Simulation summary

Crystal  Space group  Theory  Modulus of rigidity (G) [GPa]  Modulus of elasticity [GPa]
HgGaSbTe  Pmn21  r2SCAN+rVV10  21  54